We ran DD-RSH-CAM on Na<sub>9</sub>Be<sub>3</sub>B<sub>11</sub>O<sub>24</sub> (R3) and found that its calculated excess of the least direct gap over the band gap by DD-RSH-CAM is 0.00 eV.
We ran DD-RSH-CAM with spin-orbit coupling on GaScO<sub>3</sub> (C2/m) and found that its calculated excess of the least direct gap over the band gap by DD-RSH-CAM is 0.00 eV.
We ran DD-RSH-CAM with spin-orbit coupling on SnKSb (P6<sub>3</sub>mc) and found that its calculated excess of the least direct gap over the band gap by DD-RSH-CAM is 0.09 eV.
When AlAcN<sub>2</sub> (P2<sub>1</sub>2<sub>1</sub>2<sub>1</sub>) is calculated with DD-RSH-CAM with spin-orbit coupling, the calculated excess of the least direct gap over the band gap by DD-RSH-CAM is 0.00 eV.
When AgBe3AlTe5 (P1) is calculated with DD-RSH-CAM with spin-orbit coupling, the calculated excess of the least direct gap over the band gap by DD-RSH-CAM is 0.59 eV.
When CsTaO3 (P4mm) is calculated with DD-RSH-CAM with spin-orbit coupling, the calculated excess of the least direct gap over the band gap by DD-RSH-CAM is 0.14 eV.
When AlBr (Cmcm) is calculated with DD-RSH-CAM with spin-orbit coupling, the calculated excess of the least direct gap over the band gap by DD-RSH-CAM is 0.09 eV.
We ran DD-RSH-CAM with spin-orbit coupling on LiAlSi2As4 (I-4) and found that its calculated excess of the least direct gap over the band gap by DD-RSH-CAM is 0.00 eV.